- RbCs4F5 in C2/m: r2SCAN+rVV10 average electron effective mass 0.42 m0
- ordered FrZn₀.₅Cd₀.₅I₃ in P3̄m1: DFT (PBEsol) min. optical phonon freq. at Γ (imag. as negative) 20.10 1/cm, mean clamped-ion dielectric constant 4.407, static refractive index n(0) averaged over directions 2.099, n_e − n_o 0.052
- InSnTe₃ in P3̄1m: DFT (LDA) V/N 32.8 Å³ per atom
- Zr₂AgAl in Cmmm: PET-MAD-S 1.6 (machine-learned potential) V/N 19.4 Å³ per atom
- ReNi₂ in Cmcm: DFT (r2SCAN) ΔE_f -0.02 eV atom⁻¹
- CaNiPb in P4/nmm: PET-OMat-S (machine-learned potential) ΔE_f -0.27 eV atom⁻¹
- LaAgSSe in R3̄m: hybrid DFT (HSE06) theoretical VBM–CBM gap 2.54 eV
- chalcopyrite magnesium silicon arsenide in I4̄2d, at 0.5 GPa: r2SCAN+D3(BJ)-ATM V/N 22.9 Å³ per atom
- YPtAuAg in I4̄m2, +0.5% [001] uniaxial strain: MS-PBEl V/N 18.5 Å³ per atom
- BaSrCdMoO₆ in F4̄3m, lattice parameters set to BaSrZnMoO₆ values: DFT (PBEsol) (remark: without LO-TO splitting) top zone-centre optical mode 926 1/cm
- Ca₄Cu₄As₂BiSb in Imm2: hybrid DFT (HSE06) (remark: doubtful) theoretical VBM–CBM gap 0.29 eV
- ordered HfCuSiAs₀.₅P₀.₅ in P4mm: DFT (LDA) DOS near E_F (about ±0.2 eV) 0.176 states/eV per atom
- Ca₂SnS₃ in C2/c, lattice parameters set to Sr₂SnS₃ values: DFT (PBEsol) mean clamped-ion dielectric constant 7.419, static refractive index n(0) averaged over directions 2.724
- Co3PtN in Pm-3m, -2% biaxial strain in the (001) plane: DFT (r2SCAN) net magnetic moment μ 1.10 μB per atom
- NiAuSn₄ in P4/mmm: DFT (r2SCAN) DOS near E_F (about ±0.4 eV) 0.434 states/eV per atom, maximum zone-centre phonon frequency ω_max of the modelled cell 161.5 1/cm
- In₂BiSe in R3̄m: PET-MAD-S 1.6 (machine-learned potential) (remark: without LO-TO splitting) top zone-centre optical mode 118 1/cm